GaAlN2 [R3m], R3m order with 25% unlike pairs by LDA (remark: doubtful: it includes the strain energy of another functional's geometry) => energy relative to the R3m order with 38% unlike pairs 1.277 meV/atom